## tetradymite (Bi2Te2S) (R-3m), +1.12% shear strain between [1-100] and [0001]
DFT (LDA) results
lowest ω_opt(Γ) (< 0 if imaginary): 40.75 cm^-1

## TiAg (Pmma), +1.2% biaxial strain in the (010) plane
EAM (force field) results
remark: without LO-TO splitting
ω_max(Γ): 231 cm^-1

## LaRuSn (P4/nmm)
PBEsol+SOC results
calculated band-gap energy: 0.00 eV

## ilmenite NiTiO3 (R-3), -1.5% uniaxial strain along [0001], other dimensions held
SevenNet-l3i5 (machine-learned potential) results
remark: not the ground state
E_strained − E_unstrained: 1.691 meV per atom
σ_uniaxial (tensile > 0): -3.494 GPa

## Al1 Ga2 N3 (P3m1, no. 156), uniaxial strain ε = -1.5% along [0001]
HSE06+BSE results
real part of the complex refractive index at 589 nm with excitonic effects: 2.315

## Au2 P1 Rb1 S4 (I222, no. 23)
HISS+SOC results
remark: without LO-TO splitting
ω_max(Γ): 570 cm^-1

## In1 Pd1 Zr1 (P63/mmc, no. 194)
HSE12s results
near-Fermi-level density of states (DOS, window half-width ≈ 0.2 eV): 0.488 states/eV per atom

## TiSn3O8 (C222)
DFT-HSE06 results
remark: doubtful: it includes the strain energy of another functional's geometry
energy of mixing ΔE_mix (reference states: TiO2 and SnO2, both in space group I41/amd): 17.81 meV per atom